Calculated properties

Formula; Symmetry; Theory; Minimum direct energy gap less the fundamental gap with the dielectric-dependent hybrid DD-r²SCANH [eV]
orthorhombic Lu2PbCaO5; Cmcm, No. 63; DD-r2SCANH with spin-orbit coupling; 0.00
hexagonal MgBaSiO4; P63, No. 173; DD-r2SCANH with spin-orbit coupling; 0.00
tetragonal SrCs2Cl4; I4/mmm, No. 139; DD-r2SCANH with spin-orbit coupling; 0.02
rock-salt AgBr; Fm-3m, No. 225; DD-r2SCANH with spin-orbit coupling; 1.60
merwinite (MgCa3Si2O8); -; DD-r2SCANH; 0.04
NaGaO2; R-3m; DD-r2SCANH with spin-orbit coupling; 0.21
orthorhombic ordered TlTe0.5S1.5; Pnma, No. 62; DD-r2SCANH with spin-orbit coupling; 0.12
cubic WO3; Pm-3m, No. 221; DD-r2SCANH with spin-orbit coupling; 1.01
orthorhombic InNa5O4; Pmmn, No. 59; DD-r2SCANH with spin-orbit coupling; 0.00
orthorhombic TiHfN2Cl2; Pmm2, No. 25; DD-r2SCANH with spin-orbit coupling; 0.00
cubic Fr2GeH6; Fm-3m, No. 225; DD-r2SCANH with spin-orbit coupling; 0.36
vacancy-ordered double perovskite K2PdCl6; Fm-3m; DD-r2SCANH with spin-orbit coupling; 0.05
1T-TiS2; -; DD-r2SCANH; 0.47
orthorhombic YLaO3; Pnma, No. 62; DD-r2SCANH with spin-orbit coupling; 0.02
monoclinic Sn2InKS6; Cm, No. 8; DD-r2SCANH with spin-orbit coupling; 0.22
vacancy-ordered double perovskite Rb2PdBr6; Fm-3m; DD-r2SCANH with spin-orbit coupling; 0.11
orthorhombic Na2GeOS2; Cmc21, No. 36; DD-r2SCANH with spin-orbit coupling; 0.43
rhombohedral CaRbCl3; R-3, No. 148; DD-r2SCANH with spin-orbit coupling; 0.00
monoclinic AgNaCl4; P21/c, No. 14; DD-r2SCANH with spin-orbit coupling; 0.00
rhombohedral SrGaO4B; R3, No. 146; DD-r2SCANH with spin-orbit coupling; 0.10
cubic Rb2SiCl6; Fm-3m, No. 225; DD-r2SCANH with spin-orbit coupling; 0.00
trigonal BaSb2O6; P-31m, No. 162; DD-r2SCANH with spin-orbit coupling; 0.03
cubic Rh2CdSe4; Fd-3m, No. 227; DD-r2SCANH with spin-orbit coupling; 0.13
α-GaO2H; -; DD-r2SCANH with spin-orbit coupling; 0.00
orthorhombic Rb3Al2P3O12; Cmc21, No. 36; DD-r2SCANH with spin-orbit coupling; 0.00
monoclinic Y2BaF8; C2/m, No. 12; DD-r2SCANH with spin-orbit coupling; 0.07
Sr2CaBr6; Pbcn; DD-r2SCANH with spin-orbit coupling; 0.00
orthorhombic NiCs2Te2; Immm, No. 71; DD-r2SCANH with spin-orbit coupling; 0.69
Na3PO4; Pmn21; DD-r2SCANH; 0.02
monoclinic Ga3CuBaN4; Cm, No. 8; DD-r2SCANH with spin-orbit coupling; 0.04
Pt6S5Br2; I-4m2; DD-r2SCANH with spin-orbit coupling; 0.19
tetragonal InCsTe2; I4/mcm, No. 140; DD-r2SCANH with spin-orbit coupling; 0.74